Computed values

Crystal  Method  Dipole moment [D]  HOMO energy [eV]  Calculated HOMO-LUMO gap [eV]  Zero-point energy [kJ/mol]  Standard entropy at 298 K [J/(mol K)]  Harmonic wavenumber of the strongest infrared band [cm-1]
gaseous WCl(OiPr)5  PBE0-D3(BJ)  2.27  -7.39  5.60  1297.3  810  1018